Computed values

NiSn(BO3)2 (R-3, No. 148) was studied in HSE06, where its calculated minimum direct energy gap equals 5.48 eV and its calculated band gap including spin-orbit coupling equals 5.18 eV.

The (110) surface plane of Y4Sb3O (P4/nmm, No. 129) was studied in r2SCAN, where its r2SCAN-calculated energy of nondissociative adsorption of H2 equals -0.16 eV.

Within G₀W₀@r2SCAN, with the vacuum from r2SCAN, the (01-11) surface plane of Nd2O3 (P-3m1, No. 164) (remark: about 0.5 eV more on a face of like energy; 4f levels left out) is found to have a quasiparticle ionisation energy (IE) from G_0W_0 of 6.57 eV and an electron affinity χ at the G_0W_0 level of 0.78 eV.

Measurements on CaAl4 (phase not stated) find a density of 2.33 g/cm³ (X-ray density). Within r2SCAN, CaAl4 (I4/mmm, No. 139) is found to have a calculated density of 2.34 g/cm³, an energy above the convex hull of competing phases of 0 meV/atom, a cohesive energy (E_coh) of 3.51 eV per atom and a N(E_F) of 0.28 per eV per atom.

MnCo (P4/nmm, No. 129) was studied in r2SCAN, where its net spin moment equals 0.0 Bohr magnetons per atom.

Within r2SCAN, La2O (P4/mmm, No. 123) is found to have a shear modulus of 29 GPa and an elastic modulus of 77 GPa.

TiSi2O6 (C2/c, No. 15) was studied in r2SCAN, where its shear modulus equals 18 GPa and its elastic modulus equals 41 GPa.

Within r2SCAN, the (110) surface plane of CoPtP (Pmn21, No. 31) (NM calculation) is found to have a workfunction of 5.0 eV.